Simulation summary

* Ta [Im-3m], Ti on Ta's site at the 1/2⟨111⟩ 71° mixed dislocation, Burgers vector 1/2⟨111⟩, line along ⟨111⟩, glide plane (110), one defect per 8.5 Å of line: RPBE on PBEsol geometries (remark: the same calculation in r2SCAN missed its lab check) binding energy to the dislocation (positive = attractive) 0.32 eV
* As1 Ga1 [F-43m], lithium interstitial at the Ga-core Lomer edge dislocation, Burgers vector 1/2⟨110⟩, line along ⟨110⟩, glide plane (001), core structure: 5/7 ring, one defect per 16.0 Å of line: dielectric-dependent r2SCAN hybrid on r2SCAN geometries (remark: the same calculation in r2SCAN missed its lab check in Si; includes the potential of a charged line, which depends on the cell; the crystal between the cell's cores is strongly sheared) binding energy to the dislocation in charge state +1 (positive = attractive) 0.70 eV